r2SCAN+D3(BJ)-ATM+SOC run on C2 Rh1 Y1 in Amm2, orthorhombic, +1% uniaxial strain along [010] finished: density of electronic states g(E) within roughly 0.2 eV on either side of the Fermi level = 0.182 states/eV per atom, E_strained − E_unstrained = 0.894 meV/atom, uniaxial stress (tension positive) = 2.166 GPa
SevenNet-l3i5 (machine-learned potential) run on C1 N3 Ti3 W1 in P4/mmm, tetragonal finished: elastic stiffness coefficient c44 = 78.25 GPa, Poisson's ratio (Voigt–Reuss–Hill average) = 0.328, longitudinal wave speed cL in a polycrystal = 7.453 km/s, polycrystalline transverse sound velocity = 3.770 km/s, Debye temperature ΘD from the average sound velocity = 586.6 K
LDA run on Si1 Ti3 in Pm-3n, cubic finished: density of electronic states g(E) within roughly 0.2 eV on either side of the Fermi level = 1.433 states/eV per atom
HSE06 run on La1 O6 Sr2 Ta1 in R-3, rhombohedral, on the lattice of Ca2LaTaO6 (remark: without LO-TO splitting) finished: ω_max(Γ) = 835 cm⁻¹
PBEsol run on LuCuO2 in R-3m (remark: without LO-TO splitting) finished: ω_max(Γ) = 685 cm⁻¹
PBEsol run on RuAl4 in P-6m2 finished: cell volume per atom = 15.3 Å³/atom
r2SCAN+rVV10 run on ScCo in Pm-3m finished: E_f = -0.31 eV/atom
r2SCAN+SOC run on Cu1 Hg2 S4 Sb1 in I-42m, tetragonal finished: E_f = -0.19 eV/atom
LDA run on NbOBr2I in C2/m (remark: doubtful: it includes the strain energy of another functional's geometry) finished: E_f = -1.64 eV/atom
PET-MAD-S 1.6 (machine-learned potential) run on Al1 Mg2 Na1 S4 in I-42m, tetragonal finished: E_f = -1.55 eV/atom
r²SCAN run on Hf1 N4 Ti2 Zr1 in Pmm2, orthorhombic finished: E_f = -1.80 eV/atom
r²SCAN run on Ag1 K2 Na1 O2 in P-4m2, tetragonal (remark: doubtful) finished: static k value = 18.2
r2SCAN+D3(BJ) run on Hf1 S1 Te1 in P3m1, trigonal finished: E_f = -1.42 eV/atom
r²SCAN run on Co1 Cu1 Zn1 Zr1 in F-43m, cubic finished: cell volume per atom = 14.6 Å³/atom
PET-MAD-S 1.6+D3(BJ) (machine-learned potential) run on Al2 In3 P5 in Imm2, orthorhombic (remark: without LO-TO splitting) finished: ω_max(Γ) = 431 cm⁻¹
HSE06 run on Ca2 In1 Zn2 in Immm, orthorhombic finished: density of electronic states g(E) within roughly 0.2 eV on either side of the Fermi level = 0.400 states/eV per atom
PET-OMat-S (machine-learned potential) run on Ag1 Li2 P1 S4 in I-42m, tetragonal (remark: without LO-TO splitting) finished: ω_max(Γ) = 510 cm⁻¹
BEEF-vdW run on C2 Nb2 Ti1 in Immm, orthorhombic finished: density of electronic states g(E) within roughly 0.2 eV on either side of the Fermi level = 0.513 states/eV per atom
optPBE-vdW run on CaPdIn5 in P4/mmm finished: theoretical VBM–CBM gap = 0.00 eV
WC run on N3 W1 Zr2 in P-3m1, trigonal finished: density of electronic states g(E) within roughly 0.2 eV on either side of the Fermi level = 0.455 states/eV per atom
PET-OMat-S (machine-learned potential) run on As2 Ga1 In2 P1 in P3m1, trigonal finished: lowest optical phonon frequency at Γ (imaginary shown as negative) = 40.94 cm⁻¹, κl,avg (300 K) = 16.72 W m⁻¹ K⁻¹, phonon thermal conductivity perpendicular to the c-axis at room temperature = 17.30 W m⁻¹ K⁻¹, phonon thermal conductivity along the c-axis at room temperature = 15.56 W m⁻¹ K⁻¹, average lattice thermal conductivity of the isotopically pure crystal at room temperature = 16.81 W m⁻¹ K⁻¹
PBEsol run on Cs1 Zn2 in Imma, orthorhombic finished: theoretical VBM–CBM gap = 0.00 eV
r²SCAN run on Ag1 Br2 Rb1 in R-3m, rhombohedral finished: lowest optical phonon frequency at Γ (imaginary shown as negative) = 53.42 cm⁻¹, average ε∞ = 3.376, directionally averaged long-wavelength refractive index = 1.837, birefringence (ne − no) = -0.084
PBEsol run on Cd4 K1 Sb3 in P4/mmm, tetragonal finished: arithmetic mean of the Voigt and Reuss shear moduli = 4.94 GPa, Hill-averaged Young's modulus = 13.92 GPa, elastic stiffness coefficient c11 = 49.48 GPa, elastic stiffness coefficient c12 = 14.36 GPa, elastic stiffness coefficient c13 = 18.50 GPa, elastic stiffness coefficient c33 = 31.05 GPa
PBEsol run on Au1 Co1 Na2 O4 in Cm, monoclinic, +1.5% biaxial strain in the (100) plane, other dimensions held (remark: doubtful: it relaxed to a cell whose proportions differ from the given one's by over 8%) finished: maximum zone-centre vibrational frequency of the computational cell = 655.2 cm⁻¹, maximum spin magnetic moment on a single atom = 1.458 Bohr magnetons, E_strained − E_unstrained = 1.889 meV/atom, half-trace of the in-plane stress tensor (compression negative) = 1.385 GPa
HSE06 run on Cd3 Sn2 Te5 in C2/m, monoclinic finished: theoretical VBM–CBM gap = 0.00 eV
SevenNet-l3i5 (machine-learned potential) run on Hf2Zr2C in P-3m1 finished: lowest optical phonon frequency at Γ (imaginary shown as negative) = 51.66 cm⁻¹
TM run on Al1 Mo2 Ru1 in P4mm, tetragonal finished: density of electronic states g(E) within roughly 0.2 eV on either side of the Fermi level = 0.813 states/eV per atom, mean carrier speed at the Fermi energy = 2.922 10⁵ m/s
r²SCAN run on Al2In2N2PAs in P1 finished: theoretical VBM–CBM gap = 1.07 eV
r2SCAN+D3(BJ) run on zirconium ditelluride in R-3m, rhombohedral, at 3 GPa finished: cell parameter a = 3.891 Å, unit-cell parameter c = 20.03 Å, mass per unit volume = 6.569 g/cm^3, mean distance to the closest neighbouring atom = 2.874 Å, shortest Zr nearest-neighbour distance = 2.874 Å, first-shell Zr bond distance (max.) = 2.874 Å; vs measured: ZrTe2 (P-3m1) at ambient pressure: density = 6.38 g/cm³
PET-OMAD-S+D3(BJ) (machine-learned potential) run on Cd4 S1 Se1 Te2 in P-42m, tetragonal finished: incompressibility = 52 GPa
optB88-vdW run on Ir1 K1 Se2 in P-3m1, trigonal finished: electron effective mass m* = 0.38 m₀